Computed values

compound	system	functional	remark	a-axis soft-mode frequency [cm-1]	soft phonon frequency for polarization along b [cm-1]	soft-mode frequency ω_s in the c direction [cm-1]	soft-mode fraction of the ionic dielectric constant along a	Δε_soft/ε_ion along b	proportion of the ionic dielectric response along c arising from the soft phonon
TiO₂ crystallized in the anatase phase	(101)-oriented film under +2% biaxial strain, space group C2/m, axes of the ideal anatase cell	DFT-PBEsol	the same calculation in r2SCAN+rVV10 missed its lab check; r2SCAN+rVV10 missed a lab check of how strain shifts anatase's soft mode	255	169	314	0.77	0.94	0.98